transition-state theory on r2SCAN+rVV10 gives the reaction [C4H9S]* + Hf(NO3)4 → NO3* + [C4H9S]Hf(NO3)3 at a full inhibitor layer of butanethiol (bound by BuSH + OH* → C4H9S* + H2O; 3.3 per nm²) on amorphous HfO$_{2}$ with 6.7 OH/nm² (1.19 nm² cell, gas at 10 Pa) (remark: not checked against measurements; from a constrained structure, not a true saddle; one patch of a glass that a learned potential made; the products lie above the transition state; with estimated vibrations) a log10 of the frequency factor for reaction of the adsorbed molecule in s⁻¹ at 250 °C of 13.1.
transition-state theory on r2SCAN+rVV10 gives the reaction [C4H9S]* + AlMe3 → Me* + [C4H9S]AlMe2 (AlMe3 = trimethylaluminium) at a full inhibitor layer of butanethiol (bound by BuSH → C4H9S* + ½ H2; 6.1 per nm²) on bare (110) face of tungsten (1.48 nm² cell, gas at 10 Pa) (remark: not checked against measurements; from a constrained structure, not a true saddle; the top may be a constrained point on the way into the layer; with estimated vibrations) a log10 of the frequency factor for reaction of the adsorbed molecule in s⁻¹ at 250 °C of 12.1.
transition-state theory on r2SCAN+rVV10 gives the reaction [C6H6N]* + CCTBA → [C6H6N]Co2(CO)5(C6H10)* + CO (CCTBA = dicobalt hexacarbonyl tert-butylacetylene) at a full inhibitor layer of aniline (bound by aniline → C6H6N* + ½ H2; 4.5 per nm²) on bare TiN(100) (1.78 nm² cell, gas at 10 Pa) (remark: not checked against measurements; from a constrained structure, not a true saddle; with estimated vibrations) a log10 of the frequency factor for reaction of the adsorbed molecule in s⁻¹ at 250 °C of 12.9 and a base-10 logarithm of the unimolecular rate constant from the adsorbed state in s⁻¹ at 250 °C of -43.1.
transition-state theory on r2SCAN+rVV10 predicts that the reaction [C4H7O]* + HfCp2Me2 → Me* + [C4H7O]Hf(C5H5)2Me* (HfCp2Me2 = bis(cyclopentadienyl)dimethylhafnium) at a full inhibitor layer of butanal (bound by butanal → C4H7O* + ½ H2; 3.8 per nm²), less one molecule per cell, on bare (0001) face of ruthenium (1.57 nm² cell, gas at 10 Pa) (remark: not checked against measurements; from a constrained structure, not a true saddle; with estimated vibrations) has a log10 of the frequency factor for reaction of the adsorbed molecule in s⁻¹ at 250 °C of 10.6 and a base-10 logarithm of the unimolecular rate constant from the adsorbed state in s⁻¹ at 250 °C of 10.3.
transition-state theory on r2SCAN+rVV10 gives the reaction Ru(tmm)(CO)3 → Ru(tmm)(CO)2* + CO* (Ru(tmm)(CO)3 = tricarbonyl(trimethylenemethane)ruthenium) at a full inhibitor layer of 2,2,6,6-tetramethyl-3,5-heptanedione (enol) (bound by Hthd → C11H19O2* + ½ H2; 1.3 per nm²) on bare (111) face of copper (1.48 nm² cell, gas at 10 Pa) (remark: not checked against measurements; from a constrained structure, not a true saddle; the inhibitors move aside, over an unknown barrier; the top may be a constrained point on the way into the layer; with estimated vibrations) a log10 of the frequency factor for reaction of the adsorbed molecule in s⁻¹ at 250 °C of 12.6 and a base-10 logarithm of the unimolecular rate constant from the adsorbed state in s⁻¹ at 250 °C of 4.8.